Within r2SCAN meta-GGA, an In atom (bonded to 4 O at 2.03 to 2.08 Å) in underdense amorphous InGaZnO₄ of density 5.24 g/cm³ (sample 8, generated by quenching, no defect introduced) (remark: such values missed their lab check, which had only other elements; a learned potential made the glass) is found to have a ¹¹⁵In NMR quadrupolar coupling parameter C_Q of 260 MHz and an asymmetry ηQ of the quadrupole coupling tensor of 0.73.